DFT results

r²SCAN gives Ba₃InGaSi₂ (Imm2) a modulus of rigidity of 23.0 GPa, an elastic modulus of 57.0 GPa, a Poisson ratio of 0.24, a mass per unit volume of 4.79 g cm⁻³, a bulk modulus under hydrostatic loading of 36.6 GPa and a universal anisotropic index of 0.49.
r2SCAN with spin–orbit coupling gives CsRbVS3 (C2/m) a SOC-corrected r2SCAN band gap of 0.89 eV.
r2SCAN shifted to the HSE06 gap predicts that Nd₄Ge₃S₁₂ (R3c) has a refractive index perpendicular to the c axis at 589 nm of 2.69 and a refractive index n in the crystallographic c direction at λ = 589 nm of 2.70.
r²SCAN gives LaRh₃BAs (Cmcm) a L* of 74, an a* value of 1, a b* coordinate in CIELAB colour space of 2 and a CIELAB chroma C* of 2.
r²SCAN predicts that Eu₂Mg(BO₃)₂ (C2/m) has a saturation magnetic polarisation J_s of 1.32 T.
r²SCAN predicts that Y₃NiGa₃Ge₂ (P-62m) has an ε′(633 nm) of 7.4 and an imaginary part of the relative permittivity at 633 nm of 19.
r2SCAN+U predicts that UMo₂O₈ (Pban) has an energy offset ΔE to the next same-spin valence band of 0.00 eV.
r2SCAN+rVV10 gives Li₂AgPuCl₈ (P-1) a shortest Li–Cl distance of 2.45 Å, a shortest Ag–Cl distance of 2.47 Å and a shortest Pu–Cl distance of 2.57 Å.
r²SCAN predicts that Ba₂NiCoN₂ (Pmmm) has a ħω_p of 2.77 eV, a root-mean-square Fermi velocity of 4.60 ×10⁵ m/s, a resistivity–mean free path product (ρλ) of 30.0 ×10⁻¹⁶ Ω m², a lowest plasma frequency ω_p of 1.32 eV, a largest principal plasma frequency of 4.41 eV and a resistivity–mean free path product along the best axis of 11.9 ×10⁻¹⁶ Ω m².
r2SCAN+rVV10 gives CaPO3F·2H2O (P-1) a F-site V_zz of 16.2 ×10²¹ V/m² and an asymmetry parameter η of the F EFG tensor of 0.04.
r²SCAN predicts that Hf₂Nb₄Al₃C₃ (C2/c) has a volume of 15.1 Å³ per atom.
r2SCAN+U predicts that CsPuCl5 (Immm) has a Pu-site μ_spin magnitude (incl. SOC) of 3.67 μB and a total m_s (with SOC) of 3.87 μB per formula unit.
r²SCAN gives HfZrCo2 (P4/mmm) a total magnetic moment per atom of 0.49 Bohr magnetons per atom.
r2SCAN with spin–orbit coupling predicts that AgTeBr (P2₁/m) has a SOC-corrected r2SCAN band gap of 0.16 eV.
r²SCAN predicts that Zr11Rh4In9 (Cmmm) has a volume of 20.8 Å³ per atom.
r2SCAN+rVV10 predicts that Au₄Sb₂Te₃ (C2/m) has a ρλ along the worst axis of 18.3 ×10⁻¹⁶ Ω m².